Simulation summary

1. alpha-Al2O3 (R-3c), substitutional Hf impurity at the Al site paired with an interstitial H atom, charge +1, spin 1/2, about C1 symmetry, nucleus: O with 3 Al at 1.86 to 1.99 Å, 1 Hf at 2.00 Å and 1 H at 2.10 Å, 2.1 Å from the atom with the most spin, mean of 2 alike: DD-PBE0 on HSE06 geometries (remark: this charge is never the stable one; the sign means little, as η is near 1) ¹⁷O NQCC 2.27 MHz
2. alpha-quartz SiO2 (P3221), Re on Si's site, charge +1, spin 1, about C2 symmetry, nucleus: O with 2 Si at 1.60 to 1.62 Å, 3.99 Å from the atom with the most spin, mean of 2 alike: r²SCAN on HSE06 geometries ¹⁷O NQCC -5.17 MHz, spin density integrated over the atom's Voronoi cell 0.003 electrons
3. α-quartz GeO2 (P3121), Y on Ge's site, charge +2, spin 3/2, about C1 symmetry, nucleus: O with 1 Ge at 1.83 Å and 1 Y at 2.27 Å, 2.92 Å from the atom with the most spin: r²SCAN on HSE06 geometries (remark: a lower, rearranged state exists; a state with opposed spins is lower; the ground state is unsure) ¹⁷O NQCC -12.6 MHz, spin density integrated over the atom's Voronoi cell 0.795 electrons
4. monoclinic HfO2 (P21/c), substitutional Ca impurity at the Hf site paired with a vacancy on the O sublattice, charge -1, spin 1/2, on the O site with 3 Hf at a mean 2.08 Å, about C1 symmetry, nucleus: O with 4 Hf at 2.08 to 2.25 Å, 4.92 Å from the atom with the most spin: HSE (remark: the sign means little, as η is near 1) ¹⁷O NQCC -0.75 MHz, electric field gradient asymmetry parameter 0.94
5. MgO (Fm-3m), substitutional Li impurity at the Mg site paired with a substitutional Sc impurity at the Mg site, charge +1, spin 1/2, about Cs symmetry, nucleus: O with 5 Mg at 2.14 to 2.21 Å and 1 Li at 2.32 Å, with the most spin: r²SCAN on HSE06 geometries (remark: HSE06, which gave the structure, may spread the hole too far) ¹⁷O NQCC -7.93 MHz, spin density integrated over the atom's Voronoi cell 0.419 electrons
6. rutile TiO2 (P42/mnm), substitutional Mn impurity at the Ti site, charge 0, spin 3/2, about D2h symmetry, nucleus: O with 1 Mn at 1.90 Å and 2 Ti at 1.93 to 2.00 Å, 1.9 Å from the atom with the most spin, mean of 4 alike: r²SCAN on HSE06 geometries ¹⁷O NQCC -3.74 MHz, spin density integrated over the atom's Voronoi cell 0.026 electrons
7. monoclinic ZrO2, substitutional C impurity at the O site paired with a substitutional Sr impurity at the Zr site, charge -1, spin 1/2, on the O site with 3 Zr at a mean 2.09 Å, about C1 symmetry, nucleus: O with 3 Zr at 2.07 to 2.10 Å, 2.76 Å from the atom with the most spin: r²SCAN on HSE06 geometries (remark: the sign means little, as η is near 1) ¹⁷O NQCC -0.76 MHz
8. cubic Y2O3 (Ia-3), Bi on Y's site, charge +1, spin 1/2, on the Y site with 6 O at a mean 2.28 Å, about S6 symmetry, nucleus: O with 4 Y at 2.24 to 2.33 Å, 4.7 Å from the atom with the most spin, mean of 6 alike: r²SCAN on HSE06 geometries (remark: this charge is never the stable one) ¹⁷O NQCC -0.90 MHz, spin density integrated over the atom's Voronoi cell 0.006 electrons
9. ordered Hf0.5Zr0.5O2 (Pc), substitutional Al impurity at the Hf site paired with a substitutional Sc impurity at the Hf site, polar orthorhombic phase, Hf and Zr in alternate (001) planes, charge -1, spin 1/2, about C1 symmetry, nucleus: O with 1 Al at 1.91 Å, 1 Zr at 2.33 Å and 1 Sc at 2.58 Å, with the most spin: r²SCAN on HSE06 geometries (remark: this charge is never the stable one) ¹⁷O NQCC -11.5 MHz, spin density integrated over the atom's Voronoi cell 0.714 electrons